According to r2SCAN, Mg₄ZrAg in P4/mmm, tetragonal has a bulk modulus B0 of 57 GPa. According to r2SCAN, La2PdPtSn4 in Amm2 has an avg. Bader charge (La) of 1.55 e, an avg. Bader charge (Pd) of -1.04 e, an avg. Bader charge (Pt) of -1.48 e and an avg. Bader charge (Sn) of -0.14 e.